First-principles data

GaAlO3 in Cm
functional: mBJ
CBM effective mass: 0.39 m_e

Hf3ZrS5Se3 in Pm
functional: DFT (LDA)
remark: doubtful
CBM effective mass: 0.45 m_e

Sc2BN3 in P63mc
functional: DFT (LDA)
CBM effective mass: 0.39 m_e

trigonal elemental selenium in P3121, +2% uniaxial strain along [11-20], other dimensions held
functional: r2SCAN+D3(BJ)
CBM effective mass: 0.23 m_e

BaPbZr2O6 in I4mm
functional: DFT-PBEsol
remark: doubtful
CBM effective mass: 0.59 m_e

YScGa2O6 in P-3m1, -1.5% biaxial strain in the (10-10) plane
functional: DFT-PBEsol
CBM effective mass: 0.36 m_e

Zr2N2ClBr in Pmm2
functional: optB88-vdW
remark: doubtful
CBM effective mass: 0.50 m_e

ordered GaSe0.5S0.5, atomically thin sheet
functional: DFT (LDA)
remark: doubtful
CBM effective mass: 0.44 m_e